Computed values

Q: What does PBEsol give for the TaC(100)-supported Mg_2 cluster (bare support) (most stable cluster geometry obtained, surface reaction not included) (remark: the same calculation in r2SCAN+rVV10 missed its lab check)?
A: The −E_form per atom of the adsorbed cluster, relative to isolated adatoms (positive = stable) is 0.32 eV, the energy cost of splitting off one atom as an isolated adatom is 0.64 eV, the excess energy per atom relative to the bulk metal is 0.18 eV and the E_bind per atom, free-atom reference (positive = stable) is 1.53 eV.

Task: estimate the r2SCAN result for an In atom (neighbours O at 2.12, 2.17, 2.17, 2.21 and 2.36 Å; H at 1.92 Å; nearest metal In at 3.14 Å; 1.92 Å from the defect) at an O vacancy holding one H (charge +1; as H on metal; the missing O was bonded to 3 In and 1 Zn; nearest metals In at 2.1 Å, In at 2.2 Å, Zn at 2.6 Å, In at 2.7 Å and Zn at 2.9 Å) in amorphous In-Ga-Zn-O (In:Ga:Zn = 3:1:1) (remark: such values missed their lab check, which had only other elements; a learned potential made the glass).
Answer: ¹¹⁵In NQCC (C_Q) -75 MHz and quadrupolar asymmetry parameter ηQ 0.54

Q: What does r2SCAN give for an unsupported (101) film with a thickness of 3.09 nm, made of Al3Os2 (I4/mmm) (51-layer slab, Al-terminated on both sides, outermost Al–Al interlayer spacing 0.59 Å before relaxation, transport along [010] at 300 K, projected onto atomic spheres) (remark: magnetic here, unlike the bulk, perhaps spuriously; functionals differ widely on its moments)?
A: The ballistic conductance projected onto layer 13 from the top (Os), normalised to the total is 4.1 %, the ballistic conductance projected onto layer 14 from the top (Os), normalised to the total is 4.3 %, the ballistic conductance projected onto layer 15 from the top (Al), normalised to the total is 0.4 %, the ballistic conductance projected onto layer 16 from the top (Al), normalised to the total is 0.2 %, the ballistic conductance projected onto layer 17 from the top (Al), normalised to the total is 0.4 % and the ballistic conductance projected onto layer 18 from the top (Os), normalised to the total is 4.4 %.

Task: estimate the r2SCAN+rVV10 result for cubic zinc-blende Al0.75Sc0.25N with 4.17% of the cations substituted by Ca and 4.17% by Si (zero pressure, one Al32Sc12Si2Ca2N48 SQS).
Answer: effective number of nearest neighbors of Si 4.0, average bond length of Si 1.790 Å, effective number of nearest neighbors of N 3.7 and average bond length of N 1.934 Å

Task: estimate the HSE06 result for a Si dangling bond (backed by two Si and one O) near the interface of SiO2 on Si0.75Ge0.25(001) strained to Si (0.7 Å into the Si0.75Ge0.25 from interface 2, total charge +1, reaction: Si-F → bare Si + F in a nearby bond) (remark: one path at one site in one model; more than one step, with one saddle converged; not checked against measurements).
Answer: TS energy w.r.t. neutral passivated site + h⁺ at E_VBM(Si0.75Ge0.25) 3.06 eV

Task: estimate the TASK on r2SCAN geometries result for antimony-doped GeO2 in the rutile (P42/mnm) structure (Sb on 2.08% of Ge sites, 7.5×10²⁰ Sb atoms per cm³) (regularly spaced neutral dopants, constrained to the pristine r2SCAN cell, no SO coupling) (remark: the same calculation in HSE06 missed its lab check).
Answer: Moss–Burstein shift from rigid-band filling of the pure host to the same electron concentration 0.992 eV, optical effective mass m*_opt from rigidly filling the undoped host's conduction band with as many electrons 0.427 m_e and unscreened ħω_p (undoped host, rigid bands, same electron concentration) 1.55 eV

Q: What does LAK on r2SCAN geometries give for an O atom (bonded to 4 In; 2.92 Å from the defect) at an O vacancy holding one H (charge -1; as H on metal; the missing O was bonded to 3 In; nearest metals In at 1.8 Å, In at 2.2 Å, In at 2.2 Å, In at 2.9 Å and In at 3.6 Å) in amorphous In-Ga-Zn oxide (In:Ga:Zn = 10:1:1) (remark: such values missed their lab check; a learned potential made the glass; it may ionize in a larger cell; metals trap two of the electrons, and in HSE06 such forms are almost never as stable as charge +1)?
A: The ¹⁷O NMR quadrupolar coupling parameter C_Q is 2.71 MHz.

Q: What does LDA give for a SnS2-supported SnSSe layer (Se-Sn-S bottom to top) under the AbC AbC → AbC BcA sliding transition (bottom-up stacking notation, uppercase anions, strained into a commensurate 1×1 cell) (remark: not checked against measurements)?
A: The τ_max for interlayer sliding out of AbC AbC stacking is 574 MPa.